When orthorhombic cesium copper gold sulfide CsCuAuS2 (Cmme, no. 67) is calculated with r²SCAN+rVV10, the closest Cu–S contact distance is 2.29 Å, the closest Au–S contact distance is 2.32 Å and the closest Cs–S contact distance is 3.55 Å.
When tetragonal intermetallic CaRh2Sn (P4/mmm, no. 123) is calculated with r2SCAN, the absorptive part of the interband relative permittivity at 0.5 eV is 27, the absorptive part of the interband relative permittivity at 0.75 eV is 45, the absorptive part of the interband relative permittivity at 1 eV is 44, the absorptive part of the interband relative permittivity at 1.25 eV is 30, the absorptive part of the interband relative permittivity at 1.5 eV is 26 and the absorptive part of the interband relative permittivity at 2 eV is 23.